Calculated properties

| crystal | symmetry | case | method | remark | N_unpaired (q = -1) |
|---|---|---|---|---|---|
| Cu₂HfTe₃ | No. 12 | Cr_Hf | r2SCAN with HSE06 band edges | further charges may be stable | 3 |